First-principles data

CeGa2Pd2 in P4/nmm
functional: DFT-r2SCAN
Ce 5d projected DOS at the Fermi level (states/eV per Ce atom): 0.92
Ce 4f projected DOS at the Fermi level (states/eV per Ce atom): 0.64
Pd 4d projected DOS at the Fermi level (states/eV per Pd atom): 0.26
Ga 4s projected DOS at the Fermi level (states/eV per Ga atom): 0.050
Ga 4p projected DOS at the Fermi level (states/eV per Ga atom): 0.64

MgPd9Sb2 in P4/mmm
functional: DFT-r2SCAN
DOS at the Fermi level (SOC included): 0.22 per eV per atom